Simulation summary

At the r²SCAN level, tetragonal Al1 B1 O4 Sr1 (I-4, #82) shows a crystallographic density Dx of 3.56 g/cm^3, an E_compound − E_competing phases of 38 meV per atom and a cohesive energy Ec of 6.37 eV atom⁻¹.